Computed values

ordered Pb2CdSe1.5Te1.5 [Cm, monoclinic], at 4.5 GPa
functional: HSE06
maximum first-shell bond length around cadmium: 3.051 Å
volume change: -7.455 %

AuS [P63/mmc, hexagonal]
functional: r2SCAN+D3(BJ)
density: 10.27 g/cm3
mean distance to the closest neighbouring atom: 2.650 Å
a-axis length: 3.847 Å
lattice parameter c: 5.781 Å
minimum pair distance r_min around Au sites: 2.650 Å

CdHg3S3Se3Zn2 [Cm, monoclinic]
functional: PBEsol
formation energy per atom: -0.41 eV per atom

S3SbSc4 [I4/mmm, tetragonal]
functional: MACE-MPA-0 (machine-learned potential)
G_VRH: 49.06 GPa
modulus of elasticity (Hill average): 122.2 GPa
elastic modulus C11: 191.5 GPa
elastic modulus C12: 19.72 GPa
elastic modulus C13: 23.08 GPa
elastic modulus C33: 206.7 GPa

Al4Cu2Ir [Cmmm, orthorhombic]
functional: HSE06
density of electronic states g(E) within roughly 0.2 eV on either side of the Fermi level: 0.195 states/eV per atom
G_VRH: 90.29 GPa
modulus of elasticity (Hill average): 223.8 GPa
Poisson's ratio from the Hill-averaged bulk and shear moduli: 0.240
longitudinal sound speed in the polycrystalline material: 6.129 km s⁻¹
isotropic aggregate VS: 3.586 km s⁻¹

Ba2CoPtSb2 [P-6m2, hexagonal]
functional: HSE06
remark: doubtful
frequency of the lowest Γ-point optical mode (negative values denote imaginary frequencies): -301.6 cm-1

AlGa3N3P [R3m, rhombohedral], (0001)-plane biaxial strain: -0.5%
functional: SevenNet-l3i5+D3(BJ) (machine-learned potential)
total energy per atom referenced to zero strain: 0.507 meV per atom
average in-plane stress (tensile positive): -1.305 GPa

Al5As4GaSb2 [P3m1, trigonal]
functional: MS0
average volume per atom: 25.2 A^3/atom

AlV2 [I4/mcm, tetragonal]
functional: HSE06
remark: doubtful
formation energy per atom: -0.01 eV per atom

C6H6AlIO2 [P-1, triclinic], at 2 GPa
functional: r2SCANh
theoretical VBM–CBM gap: 3.74 eV

Be2F3I [Cm, monoclinic], under uniaxial strain of +0.5% in the [010] direction
functional: HSE06+D3
theoretical minimum direct band gap: 6.091 eV
total energy per atom referenced to zero strain: 0.114 meV per atom
longitudinal stress in uniaxial tension (+) or compression (−): 0.524 GPa

Bi2O6U [P-3m1, trigonal]
functional: HSE06
theoretical VBM–CBM gap: 2.68 eV